Simulation summary

ilmenite-type TlSbO₃, electrons as charge carriers by HSE06 + spin-orbit coupling -> Seebeck coefficient at 600 K and a carrier concentration of 1e+18 cm⁻³ -699 uV/K, Seebeck coefficient at 600 K and a carrier concentration of 1e+19 cm⁻³ -501 uV/K, Seebeck coefficient at 600 K and a carrier concentration of 1e+20 cm⁻³ -304 uV/K, Seebeck coefficient at 600 K and a carrier concentration of 1e+21 cm⁻³ -124 uV/K
SrTiGeO5 (P21/c), holes by r2SCAN + spin-orbit coupling -> Seebeck coefficient at 600 K and a carrier concentration of 1e+18 cm⁻³ 804 uV/K, Seebeck coefficient at 600 K and a carrier concentration of 1e+19 cm⁻³ 606 uV/K, Seebeck coefficient at 600 K and a carrier concentration of 1e+20 cm⁻³ 408 uV/K, Seebeck coefficient at 600 K and a carrier concentration of 1e+21 cm⁻³ 212 uV/K
CuPt-ordered In2AsP (R3m), electrons by HSE06 + spin-orbit coupling -> Seebeck coefficient at 600 K and a carrier concentration of 1e+18 cm⁻³ -229 uV/K, Seebeck coefficient at 600 K and a carrier concentration of 1e+19 cm⁻³ -87 uV/K
InAlTe2 (I4/mcm), electrons by r2SCAN + spin-orbit coupling (remark: The undoped crystal's own electrons and holes change the coefficient by 10 μV/K or more up to 10¹⁹ per cm³ at 300 K, up to 10¹⁹ at 600 K and up to 10²⁰ at 900 K, and the second set's often at heavier doping and lower temperature too. Those values, of which some even have their sign reversed, hang on the gap, and on giving electrons and holes the same relaxation time. r2SCAN usually makes a gap too narrow. HSE06 gives these bands a gap of 0.18 eV) -> Seebeck coefficient at 600 K and a carrier concentration of 1e+18 cm⁻³ 32 uV/K, Seebeck coefficient at 600 K and a carrier concentration of 1e+19 cm⁻³ -29 uV/K, Seebeck coefficient at 600 K and a carrier concentration of 1e+20 cm⁻³ -126 uV/K